Calculated properties

* MgZn$_5$S$_2$Se$_4$ (space group Cm): LDA (remark: doubtful: it includes the strain energy of another functional's geometry) formation enthalpy -0.82 eV per atom
* Ba2PtH4 (space group I4/mmm): LDA formation enthalpy -0.67 eV per atom